Calculated properties

* three-coordinate B bonded to three O atoms in place of a dangling-bond Si near the boundary between SiO2 and the ±(0001) faces of 4H-SiC, 4.6 Å into the a-SiO2 from interface 1, (0001) Si face of 4H-SiC in contact with SiO2: r²SCAN (remark: one site in one model; shallow levels aren't counted) lowest-energy charge state throughout the 4H-SiC gap 0.00 e